First-principles data

* Ba2HgWO6 (space group I-42m): DFT-HSE06 energy of formation -2.10 eV/atom
* Zn2NCl (space group Pna2_1): r2SCAN+rVV10 energy of formation -0.68 eV/atom
* Cr2O3 (space group R-3c): r2SCAN+U energy of formation -2.38 eV/atom; vs expt.: formation enthalpy -1130 kJ/mol (298 K)
* RaPbW2O8 (space group C2): DFT-r2SCAN energy of formation -2.44 eV/atom
* Zr2Re (space group I4/mmm): DFT-r2SCAN energy of formation -0.18 eV/atom
* Nb3Pd8In7 (space group P4/mmm): DFT-r2SCAN energy of formation -0.48 eV/atom
* LuHf2Nb3In2 (space group P4/mmm): DFT (LDA) energy of formation -0.18 eV/atom
* Sr2Pt (space group Fm-3m): DFT-r2SCAN energy of formation -0.71 eV/atom
* YPb2 (space group Cmcm): DFT-r2SCAN energy of formation -0.51 eV/atom; vs expt.: YPb2 (phase not stated): formation enthalpy -111.7 kJ/mol (direct isoperibol calorimetry)
* Cs3NaHBr5 (space group P63/m): r2SCAN+rVV10 energy of formation -1.66 eV/atom
* P2O3S2 (space group C2): r2SCAN+rVV10 energy of formation -1.37 eV/atom
* SrCaSe2S2 (space group F222): HSE06+D3 energy of formation -1.58 eV/atom
* NdLuO2Br2 (space group P4/nmm): DFT-r2SCAN energy of formation -3.13 eV/atom
* Hf2ReSi2 (space group P4/mbm): DFT-r2SCAN energy of formation -0.79 eV/atom
* KAuMoO4 (space group C2/c): r2SCAN+rVV10 energy of formation -1.69 eV/atom
* ZrCoC2 (space group Amm2): DFT-r2SCAN energy of formation -0.28 eV/atom
* TaPd2 (space group Immm): DFT-PBEsol energy of formation -0.50 eV/atom
* K3YF6 (space group Fm-3m): DFT-r2SCAN energy of formation -3.50 eV/atom
* VMoO5(OH) (space group Cm): DFT-r2SCAN energy of formation -2.02 eV/atom
* Cs2(HF2)Br (space group P4/mmm): r2SCAN+rVV10 energy of formation -2.30 eV/atom
* Ra3BaPt2 (space group P-3m1): DFT-r2SCAN energy of formation -0.66 eV/atom
* BaGa2Se4 (space group I422): r2SCAN+rVV10 energy of formation -1.27 eV/atom
* Na2Ti2O4(OH)2·H2O (space group P2): r2SCAN+rVV10 energy of formation -2.16 eV/atom
* Gd2SnS2I4 (space group C2/m): r2SCAN+rVV10 energy of formation -1.40 eV/atom